When titanium nitride is calculated with r2SCAN, the resistivity at 300 K of a square wire 8 nm wide in r2SCAN, with any correction for spin-orbit coupling is 21.1 μΩ cm, the Drude lifetime of the electrons at 300 K in r2SCAN, with any correction for spin-orbit coupling is 4.8 fs, the phonon-limited resistivity at 77 K by Ziman's formula in r2SCAN, with any correction for spin-orbit coupling is 1.19 μΩ cm, the plasma energy in r2SCAN, with any correction for spin-orbit coupling is 7.86 eV, the rise of the phonon-limited resistivity with temperature at 300 K in r2SCAN, with any correction for spin-orbit coupling is 0.435 % per K and the ratio of the highest to the lowest resistivity by direction is 1.00.
When La₅As₄S [Immm, No. 71] is calculated with r2SCAN, the resistivity at 300 K of a square wire 8 nm wide in r2SCAN, with any correction for spin-orbit coupling is 57.4 μΩ cm, the Drude lifetime of the electrons at 300 K in r2SCAN, with any correction for spin-orbit coupling is 19.9 fs, the phonon-limited resistivity at 77 K by Ziman's formula in r2SCAN, with any correction for spin-orbit coupling is 4.46 μΩ cm, the plasma energy in r2SCAN, with any correction for spin-orbit coupling is 2.93 eV, the rise of the phonon-limited resistivity with temperature at 300 K in r2SCAN, with any correction for spin-orbit coupling is 0.360 % per K and the ratio of the highest to the lowest resistivity by direction in r2SCAN, with any correction for spin-orbit coupling is 1.07.
We ran r2SCAN on RuB4 [Pmmn] and found that its resistivity at 300 K of a square wire 8 nm wide in r2SCAN, with any correction for spin-orbit coupling is 36.2 μΩ cm, its Drude lifetime of the electrons at 300 K in r2SCAN, with any correction for spin-orbit coupling is 30.6 fs, its phonon-limited resistivity at 77 K by Ziman's formula in r2SCAN, with any correction for spin-orbit coupling is 0.74 μΩ cm, its plasma energy in r2SCAN, with any correction for spin-orbit coupling is 2.57 eV, its rise of the phonon-limited resistivity with temperature at 300 K in r2SCAN, with any correction for spin-orbit coupling is 0.554 % per K and its ratio of the highest to the lowest resistivity by direction is 3.93.
We ran r2SCAN on Sc₃GeS₂ [Immm, No. 71] and found that its resistivity at 300 K of a square wire 8 nm wide in r2SCAN, with any correction for spin-orbit coupling is 30.1 μΩ cm, its Drude lifetime of the electrons at 300 K in r2SCAN, with any correction for spin-orbit coupling is 15.3 fs, its phonon-limited resistivity at 77 K by Ziman's formula in r2SCAN, with any correction for spin-orbit coupling is 1.77 μΩ cm, its plasma energy in r2SCAN, with any correction for spin-orbit coupling is 4.14 eV, its rise of the phonon-limited resistivity with temperature at 300 K in r2SCAN, with any correction for spin-orbit coupling is 0.393 % per K and its ratio of the highest to the lowest resistivity by direction in r2SCAN, with any correction for spin-orbit coupling is 1.19.
We ran r2SCAN on RuRh7 [Fm-3m] and found that its resistivity at 300 K of a square wire 8 nm wide in r2SCAN, with any correction for spin-orbit coupling is 12.6 μΩ cm, its Drude lifetime of the electrons at 300 K in r2SCAN, with any correction for spin-orbit coupling is 9.2 fs, its phonon-limited resistivity at 77 K by Ziman's formula in r2SCAN, with any correction for spin-orbit coupling is 0.88 μΩ cm, its plasma energy in r2SCAN, with any correction for spin-orbit coupling is 8.64 eV, its rise of the phonon-limited resistivity with temperature at 300 K in r2SCAN, with any correction for spin-orbit coupling is 0.372 % per K and its ratio of the highest to the lowest resistivity by direction in r2SCAN, with any correction for spin-orbit coupling is 1.00.
We ran r2SCAN on Ti3SiO [Cmcm] and found that its resistivity at 300 K of a square wire 8 nm wide in r2SCAN, with any correction for spin-orbit coupling is 35.8 μΩ cm, its Drude lifetime of the electrons at 300 K in r2SCAN, with any correction for spin-orbit coupling is 17.3 fs, its phonon-limited resistivity at 77 K by Ziman's formula in r2SCAN, with any correction for spin-orbit coupling is 2.30 μΩ cm, its plasma energy in r2SCAN is 3.07 eV, its rise of the phonon-limited resistivity with temperature at 300 K in r2SCAN, with any correction for spin-orbit coupling is 0.425 % per K and its ratio of the highest to the lowest resistivity by direction in r2SCAN, with any correction for spin-orbit coupling is 2.64.
We ran r2SCAN on Rh4Ge3As [Pm] and found that its resistivity at 300 K of a square wire 8 nm wide in r2SCAN, with any correction for spin-orbit coupling is 26.4 μΩ cm, its Drude lifetime of the electrons at 300 K in r2SCAN, with any correction for spin-orbit coupling is 9.1 fs, its phonon-limited resistivity at 77 K by Ziman's formula in r2SCAN, with any correction for spin-orbit coupling is 9.01 μΩ cm, its plasma energy in r2SCAN is 3.45 eV, its rise of the phonon-limited resistivity with temperature at 300 K in r2SCAN, with any correction for spin-orbit coupling is 0.348 % per K and its ratio of the highest to the lowest resistivity by direction in r2SCAN, with any correction for spin-orbit coupling is 10.68.
We ran r2SCAN on ScCuCd₂ [I4/mmm, No. 139] and found that its resistivity at 300 K of a square wire 8 nm wide in r2SCAN, with any correction for spin-orbit coupling is 30.3 μΩ cm, its Drude lifetime of the electrons at 300 K in r2SCAN, with any correction for spin-orbit coupling is 7.7 fs, its phonon-limited resistivity at 77 K by Ziman's formula in r2SCAN, with any correction for spin-orbit coupling is 5.11 μΩ cm, its plasma energy in r2SCAN, with any correction for spin-orbit coupling is 5.02 eV, its rise of the phonon-limited resistivity with temperature at 300 K is 0.347 % per K and its ratio of the highest to the lowest resistivity by direction in r2SCAN, with any correction for spin-orbit coupling is 1.28.
We ran r2SCAN on Pd5Ga3 [Pbam] and found that its resistivity at 300 K of a square wire 8 nm wide in r2SCAN, with any correction for spin-orbit coupling is 46.1 μΩ cm, its Drude lifetime of the electrons at 300 K in r2SCAN, with any correction for spin-orbit coupling is 10.3 fs, its phonon-limited resistivity at 77 K by Ziman's formula in r2SCAN, with any correction for spin-orbit coupling is 6.75 μΩ cm, its plasma energy in r2SCAN, with any correction for spin-orbit coupling is 3.72 eV, its rise of the phonon-limited resistivity with temperature at 300 K in r2SCAN, with any correction for spin-orbit coupling is 0.348 % per K and its ratio of the highest to the lowest resistivity by direction in r2SCAN, with any correction for spin-orbit coupling is 1.29.
We ran r2SCAN on Ca₂Zn₇Ga [Amm2, No. 38] (spin-orbit: if heavy) and found that its resistivity at 300 K of a square wire 8 nm wide in r2SCAN, with any correction for spin-orbit coupling is 35.7 μΩ cm.
When Zr₂Nb₂C₃ [C2/m, No. 12] is calculated with r2SCAN, the resistivity at 300 K of a square wire 8 nm wide in r2SCAN, with any correction for spin-orbit coupling is 28.3 μΩ cm, the Drude lifetime of the electrons at 300 K in r2SCAN, with any correction for spin-orbit coupling is 16.5 fs, the phonon-limited resistivity at 77 K by Ziman's formula in r2SCAN, with any correction for spin-orbit coupling is 1.67 μΩ cm, the plasma energy in r2SCAN, with any correction for spin-orbit coupling is 3.81 eV, the rise of the phonon-limited resistivity with temperature at 300 K is 0.458 % per K and the ratio of the highest to the lowest resistivity by direction in r2SCAN, with any correction for spin-orbit coupling is 2.31.